DFT results

r2SCAN+rVV10 gives polar Pca2₁ Hf₀.₅Zr₀.₅O₂ with cation-site Al and anion-site Cl fractions of 6.25% and 3.12% respectively (fully relaxed, one Hf₁₅Zr₁₅Al₂O₆₂Cl₂ special quasirandom structure (SQS), single-domain, x_1 along the long axis and x_3 along P, with P referenced to fluorite) (remark: not checked against measurements) an elastic stiffness coefficient c44 (Voigt notation) of 87 GPa, an elastic stiffness coefficient c55 (Voigt notation) of 67 GPa and an elastic stiffness coefficient c66 (Voigt notation) of 110 GPa.

r2SCAN-D4//ωB97X-D3(BJ) predicts that a reaction intermediate of WBr₅ + AlCl₃ → WBr₄Cl + AlBrCl₂ (ligand exchange, gas phase) (spin doublet, holding both the reactant bond and the product bond) (remark: not checked against measurements; strong spin-orbit coupling is left out) has a H − H(separated reactants) at 298 K of -95.6 kJ/mol.

HSE06 on r2SCAN geometries gives an O atom (bonded to 1 In and 2 Ga; 3.52 Å from the defect) at interstitial H (charge -1; as H on metal; nearest metals Ga at 1.5 Å, Ga at 2.5 Å, Ga at 3.0 Å, Ga at 3.1 Å and Ga at 3.3 Å) in amorphous In-Ga oxide (In:Ga = 1:2) (remark: such values missed their lab check; a learned potential made the glass; usually not the lowest form at this charge) a ¹⁷O quadrupolar coupling constant C_Q of 6.50 MHz.

HSE06 gives Be incorporated on the Si sublattice in 4H-carborundum (2b site, CN = 4 (C), d_avg = 1.89 Å) (remark: may be too deep; a lower state may be missing; the host's gap may be too narrow) a transition level ε(-/0) measured from the VBM of 0.36 eV. In the lab, SiC (phase not stated) shows a defect level above the valence band of 0.42 eV (8e+16 carriers per cm³, for Be, 100 to 400 K, acceptor, electrical measurements).

r2SCAN gives one Br atom captured by the Si monovacancy in orthorhombic Ni₂Si (dinickel silicide) (Pnma, orthorhombic) (Si vacancy creation plus Br insertion beside 10 Ni, chemical potentials set by Br₂ gas and pure silicon) (remark: not checked against measurements) an energy of solution ΔE_sol (ZPE not included) of 4.49 eV and a dissolution energy including zero-point vibrational energy of 4.51 eV.

DD-RSH-CAM predicts that interstitial W in Ga7AlAs8 (F-43m) (an ordered alloy) (remark: a lower state may be missing; this method missed its lab check on levels) has a zero-phonon line for hole capture in charge state 0 of 0.94 eV, a lattice reorganization energy λ (h⁺ capture, initial q = 0) of 0.16 eV, a mean phonon energy of the q → q + 1 hole-capture transition with q = 0 of 22 meV, a lower limit of the Huang-Rhys parameter for hole capture at q = 0 of 7.3, a classical barrier for nonradiative hole capture in charge state 0 of 0.91 eV and an emission peak energy for radiative hole capture in charge state 0 of 0.77 eV.

LAK on r2SCAN geometries predicts that an O atom (bonded to 2 In and 2 Zn; 3.13 Å from the defect) at interstitial H (charge -1; as a hydroxyl; nearest metals In at 2.6 Å, In at 2.7 Å, In at 2.8 Å, Zn at 3.2 Å and In at 3.2 Å) in amorphous In-Ga-Zn oxide (In:Ga:Zn = 4:1:1) (remark: such values missed their lab check; a learned potential made the glass; it may ionize in a larger cell; metals trap two of the electrons, and in HSE06 such forms are almost never as stable as charge +1) has a ¹⁷O quadrupolar coupling constant C_Q of -2.23 MHz.

LAK with a full core hole on r2SCAN geometries gives an O atom (neighbours Ga at 1.86 Å (which has 4 O), Zn at 1.91 Å (4 O), In at 2.10 Å (5 O)) in low-density amorphous InGaZnO₄ (5.53 g/cm³) (quenched, defect-free, sample ID 8, 1 eV broadening applied, energy calibrant: measured ZnO peak) (remark: not checked against measurements; a learned potential made the glass) an O K-edge absorption cross section at the 1st of 2 peaks of 1.08 Mb and an oxygen K-edge photoabsorption cross section at peak 2 of 2 of 0.89 Mb.

HSE06 predicts that a Fe interstitial defect in ceria (cerium(IV) oxide) (Fm3̄m, cubic) (remark: a lower state may be missing; may be too deep; less sure for a partly filled d or f shell; r2SCAN misplaces the host's 4f levels; the host's gap may be too narrow; a less sure level; this method missed its lab check) has a transition level ε(0/+) measured from the VBM of 3.03 eV and a transition level ε(0/+) measured down from the CBM of 0.60 eV.

LAK on r2SCAN geometries predicts that an O atom (bonded to 3 Ga at 1.86 to 1.94 Å) (the higher in coupling of 2 such) in amorphous Ga2O3 (defect-free, quenched sample 6) (remark: such values missed their lab check; a learned potential made the glass) has a ¹⁷O quadrupolar coupling constant C_Q of 5.78 MHz.

PBE0-D4//rev-vdW-DF2 predicts that solid Ta(C5H15N2Si)2(NHtBu)(NtBu) (C5H15N2Si has SMILES CN(C)[N-][Si](C)(C)C) (disordered molecular solid treated as ordered, P21/c symmetry, primitive cell of 4 formula units, packing assumed from the corresponding niobium compound) (remark: the same calculation in rev-vdW-DF2 missed its lab check on differences between like compounds) has an electronic energy change on sublimation (no vibrational terms) of 109.8 kJ/mol, a molar enthalpy of sublimation at T = 298 K, taken as the electronic sublimation energy minus 2RT of 104.9 kJ/mol and a D4 contribution to ΔE_sub (static) of 131.5 kJ/mol.

HSE06 at r2SCAN's lattice predicts that the N–N complex (N_O–N_O) in monoclinic zirconium oxide (P2₁/c, monoclinic) (C1-symmetric defect at the 3-fold O site, q = +1) has a length of the defect's N-N bond of 1.343 Å.

optB88-vdW//rev-vdW-DF2 gives AlH(CH₃)Cl* → AlH(CH₃)* + Cl*, Al/Cu-terminated θ-CuAl₂(101) (remark: the same calculation in rev-vdW-DF2 missed its lab check) a transition-state energy relative to the adsorbed reactant of 0.14 eV and an ETS − E(gas-phase reactant) of -1.32 eV.

PBEsol on r2SCAN geometries gives vacancy-mediated Pd diffusion in cubic RuSi (ruthenium monosilicide) (Pm3̄m, cubic) (on the Ru sublattice, in a pair with one Ru vacancy) (remark: not checked against measurements; may not be converged with the cell's size) a solute–vacancy binding energy (positive = attractive) of 0.35 eV.

ωB97M-V/SMD//B3LYP-D4 gives the cleavage of the Si-N bond in SiF₃-NHSiH₃ (a Si3N4 model cluster) by aqueous F⁻ (associative pathway, 2 additional explicit waters, etchant concentration 1 mol/L) (remark: this method missed its lab check) a Gibbs free energy of the reactant complex relative to the separated reactants at 25 °C of 14.6 kJ/mol, a ΔG of TS1 for Si-F bond formation at 25 °C with respect to the separate reactants of 14.9 kJ/mol, a G(first intermediate, adduct) − G(separated reactants) at 25 °C of -49.7 kJ/mol, a G_rel of intermediate 2 (adduct, 25 °C, reference: reactants at infinite separation) of -12.8 kJ/mol, a free energy of the third transition state (2 hydrogen transfers) relative to the isolated reactants at 25 °C of 2.2 kJ/mol and a ΔG(separated reactants → adduct IM3) at 25 °C of -68.6 kJ/mol.

ωB97M-V/SMD//B3LYP-D4 gives the first transition state in the aqueous cleavage of the Si-O bond of SiF3-OHf(OH)3 (a cluster model of a silicate of Hf) by HF with H3O⁺ (3 further explicit waters, etchant at 1 mol/L, its parts already together, associative path; at this point: Si-F forms) a WBI of the Si–O bond to the leaving group of 0.83, an IAO partial charge of the central Si of 2.07 e, an IAO-derived partial atomic charge on the O being displaced of -0.94 e and a Wiberg bond index (WBI) for the incipient Si–F bond of 0.15.

r2SCAN predicts that substitutional Cd on the Al site at the Al-core 30° Shockley partial in cubic AlSb (aluminium antimonide) (F4̄3m, cubic) (Burgers vector 1/6⟨112⟩, line along ⟨110⟩, glide plane (111), core structure: glide set, with its core atoms paired along the line, one defect per 17.5 Å of line) has a shortest interatomic distance to Cd at the core in charge state -1 of 2.80 Å, a net atomic charge of Cd at the dislocation core from Löwdin population analysis, charge state -1 of 1.19 e, a separation between the most favourable binding site and the centre of the dislocation core in charge state -1 of 3.8 Å and a percentage excess in Voronoi volume, in the pristine core, at its preferred site in charge state -1 of 4.5 %.

LAK ΔSCF on r2SCAN geometries gives an In atom (with a share of the trapped electrons; neighbours O at 2.14, 2.16, 2.21 and 2.26 Å; nearest metal In at 3.22 Å; 2.03 Å from the defect) at an O vacancy with one H 4.4 Å away (charge -1; as H on metal; the missing O was bonded to 2 In and 2 Zn; the metals nearest to the vacant site are In at 1.8 Å, In at 2.0 Å, Zn at 2.2 Å, Zn at 3.2 Å and In at 3.5 Å) in amorphous InZnO_x (In/Zn = 2/1) (remark: not checked against measurements; a learned potential made the glass; the structure isn't a minimum in HSE06; it may ionize in a larger cell; metals trap two of the electrons, and in HSE06 such forms are almost never as stable as charge +1; without the cell's charged background, about 0.2 eV higher per unit of positive charge) a ΔEB(In 3d) with respect to the pristine-film In average of -0.44 eV.

rev-vdW-DF2 predicts that the TS for inward diffusion of F at Ru(101̄0) (θ_F = 1.4 atoms/nm², between the lowest energy minima in the depth ranges 0–2.15 Å and 2.15–4.3 Å) has a vertical offset of F above the highest atoms of the clean substrate of -2.89 Å, a r(F–nearest Ru) of 1.96 Å and a QTAIM charge of F of -0.70 e.

HSE06 predicts that the Li–Be complex (Li_Ga–Beᵢ) in GaN (gallium(III) nitride) (charge +1, spin 1/2, about Cs symmetry, nucleus: Be with 3 N at 1.62 to 1.75 Å and 1 Li at 1.93 Å, part of the defect, 3.0 Å from the atom with the most spin) has an A_iso(⁹Be) of 0.27 MHz, an axial component b of the beryllium-9 hyperfine tensor (A∥ = A_iso + 2b) of -0.32 MHz, a ⁹Be quadrupole coupling constant of 2.18 MHz, an EFG asymmetry parameter η of 0.46, a net unpaired spin inside the atomic Voronoi polyhedron of -0.002 electrons and a net p-electron spin within the atom's projector augmented-wave sphere of -0.002 electrons.

r2SCAN+rVV10 predicts that the etch step (*Ge)GeHF2 + HF(g) + H2O(g) → *GeH + GeHF3(g) + H2O(g) (HF breaking the last Ge-Ge back bond, with H2O as the proton's relay) on H-covered Ge(111) with one adatom bound to each topmost Ge (A_cell = 1.25 nm²) has a ZPE correction to the activation energy from the adsorbed state of -0.12 eV, a transition-state ZPVE relative to that of the separated reactants of 0.05 eV, a ΔE_ZPE (coadsorption of both molecules, before reaction) of 0.17 eV and a ZPE contribution to the overall reaction energy (reactants and products both separated) of 0.00 eV.

r2SCAN gives BAs (F-43m) at a substitutional Ge doping level of 5.7×10²⁰ cm⁻³ (B-site dopant fraction x = 1.56%) (neutral dopants on a regular lattice, r2SCAN cell of the dopant-free crystal, SOC off) (remark: not checked against measurements) an EF − EC (undoped host with the same number of electrons in jellium) of 0.199 eV.

DD-r2SCAN predicts that the B–F complex (B_Si–F_O) in orthorhombic Si₂N₂O (disilicon dinitride oxide) (Cmc2₁, orthorhombic) (lowest-energy structure taken separately for each charge) (remark: not checked against measurements) has a lowest principal value of the force dipole tensor at defect charge q = 0 (positive when it dilates the crystal) of -6.9 eV, an intermediate eigenvalue of the elastic dipole tensor in charge state 0 (positive for lattice expansion) of -3.4 eV and a largest principal value of the elastic dipole tensor in charge state 0 (positive for lattice expansion) of 4.7 eV.

TASK gives an O vacancy near the interface of amorphous HfO₂ on monolayer MoS₂ (site in the amorphous HfO₂ film, 6.1 Å off interface 2, CN = 3 (Hf)) (remark: one site in one model; one charge is only metastable; the same calculation in HSE06 missed its lab check) an ε(+1/0) − E_VBM (monolayer MoS₂) of 3.02 eV.